sapphire (aluminium oxide), fluorine replacing oxygen next to a hydrogen interstitial, net spin 1 μB at charge +3 and 0 μB at charge +2, in a metastable form at charge +3
functional: r2SCAN meta-GGA
remark: the pair isn't bound at some charges; one charge would lose its carrier to a band
mass-weighted atomic displacement between the relaxed +3 and +2 charge states: 1.41 amu^½ Å
largest atomic displacement between the +3 and +2 charge states: 0.14 Å